Computed values

When W at an interstitial site (W_{i}) in monoclinic HfO2 [#14] (net spin 1 μB at charge -3 and 0 μB at charge -4) is calculated with DD-r2SCAN (remark: one charge is never the lowest (negative U); such values missed their lab check), the relaxation energy (charge -3, from the geometry of charge -4) is 0.91 eV, the Huang Rhys factor (charge -3, from the geometry of charge -4) is 40, the effective phonon energy (charge -3, along the -3/-4 configuration coordinate) is 17 meV, the relaxation energy (charge -4, from the geometry of charge -3) is 1.17 eV, the Huang Rhys factor (charge -4, from the geometry of charge -3) is 57 and the effective phonon energy (charge -4, along the -3/-4 configuration coordinate) is 17 meV.